First-principles data

4H-CSi, Oᵢ-Si(C), C(h) site, total magnetization 0 μ_B (q = +2) and 1 μ_B (q = +1), metastable structure at q = +1 / HISS + one-dimensional multiphonon theory with HSE06 coupling (remark: one charge is never the lowest (negative U); the carrier changes its orbital on the way; depends on where the coupling is taken; such values missed their lab check badly, and real capture can be far faster) / direct nonradiative multiphonon hole capture cross section at T = 300 K, initial charge state +1: 4.2e-18 cm²
diamond cubic Si (Fd-3m), S on Si's site next to Se on Si's site, net spin 1 μB at charge +1 and 0 μB at charge 0 / HSE06 + one-dimensional multiphonon theory (remark: depends on the cell's size; from an extrapolated curve; other routes probably dominate; such values missed their lab check badly, and real capture can be far faster) / direct multiphonon electron capture cross-section at 300 K, charge state +1: 2.1e-15 cm² / direct multiphonon electron capture cross-section at 150 K, charge state +1: 1.4e-15 cm² / direct multiphonon electron capture cross-section at 450 K, charge state +1: 3.2e-15 cm² / electron trapping coefficient at 300 K via direct multiphonon emission, trap charge state +1 prior to capture: 4.4e-08 cm³/s / apparent activation energy for thermally activated electron capture, from σn(T) near 300 K, capture at charge +1: 0.02 eV
monoclinic HfO₂ (P2₁/c, no. 14), Liᵢ-Ti(Hf), spin magnetic moments of 0 and 1 μB in charge states +1 and 0, respectively / r2SCAN + one-dimensional multiphonon theory with HSE06 coupling (remark: from an extrapolated curve; other routes probably dominate; depends on where the coupling is taken; such values missed their lab check badly, and real capture can be far faster) / direct multiphonon electron capture cross-section at 300 K, charge state +1: 1.8e-15 cm²